Simulation summary

| Formula | Space group | System | Functional | Remark | Result |
|---|---|---|---|---|---|
| Ta2Ir2Au | P4/mbm, tetragonal | - | r2SCAN | - | principal component of the electric field gradient at the iridium site -5.99 ×10²¹ V/m²; ηQ(Ir) 0.07 |
| AgCuMgF6 | P-31c, trigonal | evaluated at temperature T = 300 K | r2SCAN | - | a-axis phonon thermal conductivity κph 2.9 W/(m K); lattice contribution to the b-axis thermal conductivity 2.9 W/(m K); κL,c 1.6 W/(m K) |
| Fe4ZnGa11 | P2/m, monoclinic | - | r2SCAN | - | Weiss constant θ -626 K |
| Sr5Ca7 | Pmm2, orthorhombic | - | r2SCAN | - | resistivity–mean free path product along the worst axis 186 ×10⁻¹⁶ Ω m²; transport spin polarization Pt 16 % |
| RhIrGa2 | P4/mmm, tetragonal | Ir-193 Moessbauer spectrometry | r2SCAN | - | Ir quadrupole splitting -0.32 mm/s; principal component of the electric field gradient at the iridium site -2.08 ×10²¹ V/m²; ηQ(Ir) 0.00 |
| Cu2Ta4O11 | C2/c, monoclinic | - | r2SCAN | - | e⁻ polaron eff. mass 3.3 m₀ |
| TiSnO4 | I41md, tetragonal | Ti self-interstitial (Ti_i), defect formation energy minimized over growth conditions | r2SCAN with HSE06 band edges | further charges may be stable | defect formation energy at mid-gap -1.85 eV |
| Zr6MnFe | Amm2 | - | r2SCAN | - | Weiss constant θ 448 K |
| double perovskite Ba2InNbO6 | - | La-on-Ba substitution (La_Ba), defect formation energy minimized over growth conditions | r2SCAN with HSE06 band edges | further charges may be stable | defect formation energy at mid-gap -0.07 eV |
| Ca6Au2N3Cl | P-3m1 | - | r2SCAN | - | principal component of the electric field gradient at the gold site 15.9 ×10²¹ V/m²; ηQ(Au) 0.00; size of the Au NMR quadrupolar coupling CQ 210 MHz; highest-frequency Au NQR line 105 MHz |
| LiAcPt2In | I-4m2, tetragonal | - | r2SCAN | - | principal component of the electric field gradient at the platinum site -32.3 ×10²¹ V/m²; ηQ(Pt) 0.80 |
| Sc3Fe7B2 | R-3m, rhombohedral | - | r2SCAN + SOC | - | MCA constant 0.54 MJ/m³; magneto-crystalline anisotropy energy E_MCA 0.074 meV per magnetic atom; anisotropy field 1.4 T; hardness parameter κ 0.85; theoretical maximum energy product 185 kJ/m³ |
| Sr4SbSe2 | Cmcm, orthorhombic | - | r2SCAN+rVV10 | - | calculated VBM–CBM gap 0.4 eV |
| Ca2NbO4 | Pbam | - | r2SCAN | - | ∂Eg/∂p 2.4 meV/GPa; calculated dE_g/d ln V -0.35 eV; calculated direct-gap volume deformation potential aV -0.01 eV; modulus of hydrostatic compression 142 GPa |
| MnAu2 | I4/mmm, tetragonal | - | r2SCAN | - | size of the Au NMR quadrupolar coupling CQ 181 MHz; highest-frequency Au NQR line 90.4 MHz |
| Ag4P2S7 | C2/c, monoclinic | electrons as charge carriers | HSE06 + SOC | - | Seebeck coefficient at 600 K and a carrier concentration of 1e+21 cm⁻³ -75 μV/K |